First-principles data

1. rhombohedral PbGe2Br6 [No. 166], neutral germanium vacancy, 36-site supercell: LDA (remark: doubtful: the moment doesn't fit the electron count, so bands are partly filled on this k-mesh) calculated maximum gap around the Fermi energy 1.691 eV, calculated energy gap between occupied and unoccupied states 0.000 eV
2. ilmenite SnCdO3, rhodium-on-cadmium substitution, substituted fraction x = 1/8: MS-B86bl calculated maximum gap around the Fermi energy 0.692 eV, calculated energy gap between occupied and unoccupied states 0.000 eV [observed: undoped SnCdO3 (ilmenite, R-3): band gap 3.07 eV]
3. tetragonal LuSi2NbO8 [No. 82]: LDA calculated maximum gap around the Fermi energy 2.697 eV, calculated energy gap between occupied and unoccupied states 2.697 eV
4. ZrHf4S4Se6, antimony-on-selenium substitution (site 4 of 6) in a sheet, 8.33% Sb doping: HSE06 calculated maximum gap around the Fermi energy 0.371 eV, calculated energy gap between occupied and unoccupied states 0.000 eV